Calculated properties

Formula	Symmetry	Case	Theory	Result
AuAlS2	Pccm	-	DFT-LDA	electron effective mass m* 0.35 m₀
La2Co2RhNi	C2/m	-	DFT (PBEsol)	average DOS within approximately ±0.4 eV of the Fermi level 0.983 states/eV per atom; spin polarisation near the Fermi level -30.08 %; Hill-averaged shear modulus G_H 31.07 GPa; Hill-averaged Young's modulus 85.98 GPa; highest phonon frequency at q = 0 for the cell used in the calculation 237.3 cm^-1; largest on-site spin moment 0.647 μ_B
ordered WSe0.25Te1.75	Cm	+1.6% uniaxial strain along [001], other dimensions held	r2SCAN+rVV10	nearest-neighbor distance averaged over all atoms 2.680 Å; shortest bond length from Te to its first coordination sphere 2.718 Å; longest Te–X distance (X = first-shell neighbor) 2.752 Å
ordered Pb2Ge1.5Si1.5	Imm2	-	DFT (PBEsol)	average DOS within approximately ±0.2 eV of the Fermi level 0.158 states/eV per atom